At the r2SCAN level, MnP-type PdSi (space group Pnma, #62) (-3.6% uniaxial strain parallel to [001]) shows a min. optical phonon freq. at Γ (imag. as negative) of 82.98 1/cm.

According to PBEsol, Pt5Rh (space group Cmmm, #65) (+3% (010) biaxial strain) has a DOS near EF (about ±0.2 eV) of 1.868 states/eV per atom, an elastic strain energy of 22.52 meV per atom and an average in-plane stress (tensile positive) of 7.197 GPa.

At the sX-LDA level, Be2Cd2S3Se (space group R3m, #160) shows a calculated electronic band gap of 2.23 eV.

At the r2SCAN level, Y2Si2S7 (space group C2/m, #12) shows a mean atomic volume of 24.5 Å^3/atom.

According to HSE06, NaIF (space group I4/mmm, #139) has an E_form of -1.68 eV/atom.

According to PET-MAD-S 1.6 (machine-learned potential), In2AlGaP2Sb2 (space group Cm) (-2.4% biaxial strain in the (010) plane) (remark: without LO-TO splitting) has an ω_max(Γ) of 371 1/cm.

At the LDA level, WGe5C6 (space group C222, #21) (using the WSi5C6 cell parameters) shows a DOS near EF (about ±0.4 eV) of 0.333 states/eV per atom.

According to r2SCAN+rVV10, NbHf3C2N2 (space group P-6m2, #187) (using the Hf3ZrC2N2 cell parameters) has a DOS near EF (about ±0.2 eV) of 0.233 states/eV per atom.

At the r2SCAN0 level, Mg5ZnO6 (space group P4/mmm) (at 6 GPa) shows a calculated electronic band gap of 6.16 eV.

At the PBEsol+SOC level, Zn4Pt3Rh (space group P4/mmm, #123) shows a DOS near EF (about ±0.2 eV) of 0.212 states/eV per atom.

At the PET-OMat-S (machine-learned potential) level, AlPt2Ti2Sb (space group I-42d, #122) shows a G_Hill of 60.08 GPa, an E_VRH of 157.2 GPa, an elastic modulus C11 of 200.2 GPa, an elastic modulus C12 of 107.7 GPa, an elastic modulus C13 of 104.6 GPa and an elastic modulus C33 of 196.6 GPa.

At the LDA level, Mg2BaO3 (space group Immm, #71) shows a calculated electronic band gap of 3.09 eV.

According to PBEsol, Cu4ZnNb (space group F-43m, #216) has a direction-averaged Drude plasma frequency of 3.318 eV, a ρ0λ averaged over transport directions of 13.15 10⁻¹⁶ Ω m², a ν_VRH of 0.337, an aggregate compressional wave velocity VP of 5.301 km s⁻¹, a transverse sound velocity vt of the polycrystalline aggregate of 2.631 km s⁻¹ and a Debye temperature ΘD from the average sound velocity of 375.5 K.

At the PET-OMat-S (machine-learned potential) level, VGaO4 (space group I-4, #82) shows a G_Hill of 15.54 GPa, an E_VRH of 33.59 GPa, an elastic modulus C11 of 37.05 GPa, an elastic modulus C12 of -10.81 GPa, an elastic modulus C13 of 9.24 GPa and an elastic modulus C33 of 37.26 GPa.

At the LDA level, Ba3GeO (space group Pm-3m, #221) shows a mean atomic volume of 29.3 Å^3/atom.

According to r2SCAN, GaAgGeO4 (space group I-4, #82) has an effective mass of electrons of 0.33 m_e.